Computed values

Mg₃CaSe₄ (Cm), uniaxial strain ∥ [010]: -2.4% by vdW-DF3-opt1 -> V/N 27.8 Å3/atom